DFT results

PBEsol gives TaNbN [P3m1, no. 156] a mean atomic volume of 13.3 Å³/atom.